TaBiBa$_2$O$_6$ in Pmm2, no. 25, uniaxial [001] strain of +3% by PBE -> longest distance from Bi to its first shell of neighbours 2.454 Å, mean transverse strain -1.016 %
Al$_2$Cu$_2$Co in R3m, no. 160, +1% isotropic strain within the (0001) plane by PBE -> magnetic moment 0.18 μB/atom